Calculated properties

Calculations on Sb4S3Se3 [#11] with r2SCAN yield a harmonic mean of the directional hole effective masses of 0.829 mₑ.